Simulation summary

tetragonal CuCd<sub>2</sub>GaS<sub>4</sub> (I-4) / HSE06 / computed band-gap energy: 1.8 eV
FeZr11Sn4O32 (P1) / r2SCAN / mass density: 6.03 g cm⁻³ / E<sub>hull</sub> (compound itself excluded from the hull): 50 meV per atom / cohesive energy per atom: 6.65 eV atom⁻¹
tetragonal ordered ZnSe<sub>0.2</sub>S<sub>0.8</sub> (I-4), (132) slab / r2SCAN / specific surface energy: 0.5 J m-2
cubic ordered Ga<sub>0.875</sub>Al<sub>0.125</sub>P (F-43m) / DD-RSH-CAM with spin-orbit coupling / computed band-gap energy: 2.3 eV
MgZn2S3 (Cmc21) / HSE06 / computed minimum direct band gap: 3.88 eV
triclinic Ba<sub>8</sub>Pt<sub>8</sub>Te<sub>8</sub>SeO<sub>47</sub> (P1), (01-1) slab / r2SCAN (remark: may be polar) / specific surface energy: 0.9 J m-2
hcp thallium, (10-10) slab / r²SCAN+rVV10 / specific surface energy: 0.5 J m-2; vs measured: Tl (phase not stated): mean surface energy 0.562 J/m² (545 K, in vacuum or argon)
monoclinic LiLa<sub>3</sub>Ge<sub>3</sub> (C2/m), (20-1) slab / r2SCAN / adsorption energy of the undissociated CH<sub>4</sub> molecule with the r²SCAN meta-GGA: -0.18 eV